r²SCAN run on K2AgF4 in P21/c, at 300 K finished: lattice thermal conductivity = 1.3 W/(m K), isotopically pure lattice thermal conductivity = 1.3 W/(m K), lattice thermal conductivity in 100 nm grains = 1.1 W/(m K), lattice thermal diffusivity = 0.59 mm²/s, isochoric heat capacity = 2.19 MJ/(m³ K), heat capacity weighted anharmonic linewidth percent of frequency = 6.4
r2SCAN+rVV10 run on LaAlTe2 in Pm, at 300 K finished: lattice thermal conductivity (a) = 5.0 W/(m K), lattice thermal conductivity (b) = 5.4 W/(m K), lattice thermal conductivity (c) = 4.7 W/(m K)